When pyrochlore Sm2Zr2O7 is calculated with DFT-r2SCAN (remark: 4f moments left out), the net magnetic moment is 0.00 μB per atom. When CdSeO3 [R-3, rhombohedral] is calculated with r2SCAN+rVV10, the net magnetic moment is 0.00 μB per atom.